Formula, System, Method, Remark, ¹⁷O NMR quadrupolar coupling parameter C_Q [MHz], Electric field gradient asymmetry parameter
InGaZnO₄ (amorphous), "O atom (bonded to 1 In, 1 Ga and 1 Zn at 1.90 to 2.11 Å), defect-free, melt-quenched sample 4", r²SCAN, such values missed their lab check; a learned potential made the glass, 4.89, 0.44